{"compound": "TiSi2", "space_group": "Cmcm", "system": "interstitial B (B_i) diffusion, on the way B takes a site of Si and pushes that atom out", "method": "r2SCAN+rVV10 on rescaled r2SCAN geometries", "remark": "not checked against measurements; one hop wasn't confirmed by a DFT saddle, so a barrier may be higher; reaching this path from the most stable site may cost more", "migration barrier for diffusion within the (010) plane (without zero-point energy) [eV]": 1.50, "migration barrier for diffusion within the (010) plane (with zero-point energy from r2SCAN) [eV]": 1.46}